Ir2Ni [No. 62], (001) slab, 15.8 Å slab by HSE06 (remark: doubtful: it includes the strain energy of another functional's geometry) → specific surface energy 2.61 J/m²
AuZn5 [P-62m], (10-10) surface, 8.2 Å film by HSE06 → calculated band gap 0.00 eV
WMo2O8 [No. 164] by r2SCAN+rVV10 → a-axis lattice constant 5.652 angstrom, c-axis length 5.989 angstrom, mass per unit volume 5.049 g cm⁻³, avg. NN distance r_NN 1.791 angstrom, mean interlayer distance 5.989 angstrom
Ir4W4PO19 [Cm] by r²SCAN → a-axis lattice constant 13.41 angstrom, b lattice parameter 7.513 angstrom, c-axis length 8.665 angstrom
CsCaMnCl6 [No. 5] by GW (G0W0@r2SCAN) (remark: doubtful) → calculated widest band gap in the vicinity of the Fermi level 3.310 eV
K4Ag2SbBi [No. 38], neutral Bi_Sb defect, 32-site supercell, all Δμ = 0 relative to the elemental phases by MS1 (remark: doubtful: it includes the strain energy of another functional's geometry) → E_form 0.36 eV
MgIr2In [No. 123], neutral Ir_Mg defect, 32-site supercell, all Δμ = 0 relative to the elemental phases by r²SCAN → E_form 2.20 eV
ordered W0.75Mo0.25S2 [No. 187], neutral W_Mo defect, 48-site supercell, all Δμ = 0 relative to the elemental phases by LDA (remark: doubtful: it includes the strain energy of another functional's geometry) → E_form 0.16 eV
V11Ru [No. 12], Mn_V defect (site 1 of 5), sublattice concentration 1/22 by r²SCAN → density of electronic states g(E) within roughly 0.4 eV on either side of the Fermi level 1.192 states/eV per atom
BaPdGe [No. 198] by PET-OMat-S (machine-learned potential) → frequency of the lowest Γ-point optical mode (negative values denote imaginary frequencies) 49.48 1/cm
Hf2Ni4ZnAl [P-3m1] by HSE03 → density of electronic states g(E) within roughly 0.2 eV on either side of the Fermi level 0.541 states/eV per atom
MgRhPdGa [No. 216], neutral Ga_Pd defect, 32-site supercell, all Δμ = 0 relative to the elemental phases by optB88-vdW (remark: doubtful: it includes the strain energy of another functional's geometry) → E_form 2.18 eV